Calculated properties

InGaS2 in P21/m by TASK → hole effective mass (harmonic mean over directions) 1.066 mₑ
F4MgSr in I41/a by PBEsol (remark: doubtful) → hole effective mass (harmonic mean over directions) 7.446 mₑ
BiCsF6KRb in R3 by PBEsol+D3(BJ) (remark: doubtful) → hole effective mass (harmonic mean over directions) 2.891 mₑ
MgN4Sc2Sn in I-42m by TASK → hole effective mass (harmonic mean over directions) 1.585 mₑ
LaMnNbO6 in P312 by r2SCAN+rVV10 → hole effective mass (harmonic mean over directions) 1.924 mₑ, largest on-site spin moment 2.632 μ_B
Al4O10SiZr in Amm2 by MN15-L → hole effective mass (harmonic mean over directions) 1.276 mₑ
Cd5OTe4 in I-4m2 by r²SCAN → hole effective mass (harmonic mean over directions) 0.721 mₑ
F4FeLi in I-4 by HISS (remark: doubtful) → hole effective mass (harmonic mean over directions) 3.848 mₑ
InLaSe2 in Pmn21 by optB88-vdW → hole effective mass (harmonic mean over directions) 0.292 mₑ
AcLuNa2Se4 in P2/m by r²SCAN → hole effective mass (harmonic mean over directions) 0.559 mₑ
PdTl2Br6 in Fm-3m by HSE06 (remark: doubtful) → hole effective mass (harmonic mean over directions) 1.218 mₑ
BeHg2MgS6Zn2 in Cm by r2SCAN+rVV10 → hole effective mass (harmonic mean over directions) 0.499 mₑ
BeCd2S8Zn5 in R3m by r²SCAN → hole effective mass (harmonic mean over directions) 0.578 mₑ
AsBa4BiCd2Sb2 in Pm by PBEsol (remark: doubtful: the gap is so narrow that the bands may be inverted) → hole effective mass (harmonic mean over directions) 0.249 mₑ
SnHf2SiO8 in Immm by PBEsol → hole effective mass (harmonic mean over directions) 1.579 mₑ, Hill shear modulus 101.8 GPa, E_Hill 265.3 GPa, Poisson's ratio from the Hill-averaged bulk and shear moduli 0.303, longitudinal acoustic velocity (polycrystalline average) 6.780 km/s
Br4CaCl4Sr3 in Cm by r²SCAN (remark: doubtful) → hole effective mass (harmonic mean over directions) 1.891 mₑ
Ag2GeMgSe4 in I-4 by LDA → hole effective mass (harmonic mean over directions) 0.165 mₑ
Ba2Ga4Te5Se3 in Pm by BEEF-vdW → hole effective mass (harmonic mean over directions) 0.702 mₑ, BaGa2Te4–BaGa2Se4 mixing energy (Cccm endmembers as reference) 11.90 meV/atom
Ir4P4Se3Te in R3 by PBEsol → hole effective mass (harmonic mean over directions) 0.469 mₑ, Hill shear modulus 114.0 GPa, E_Hill 284.4 GPa, elastic stiffness c11 339.1 GPa, elastic stiffness c12 113.5 GPa
MgZrSe2 in P63/mmc by revTPSS → hole effective mass (harmonic mean over directions) 0.381 mₑ
Br2F2Pt in Cmmm by TASK (remark: doubtful) → hole effective mass (harmonic mean over directions) 1.202 mₑ
I3RbZn in Cmc21 by mTASK (remark: doubtful) → hole effective mass (harmonic mean over directions) 1.031 mₑ
GaB3Sb3As in Pmm2 by r²SCAN → hole effective mass (harmonic mean over directions) 0.179 mₑ
Bi2Sb2SeTe5 in C2/m by r2SCAN+D4 → hole effective mass (harmonic mean over directions) 0.174 mₑ, Sb4SeTe5–Bi4SeTe5 mixing energy (C2/m endmembers as reference) 6.411 meV/atom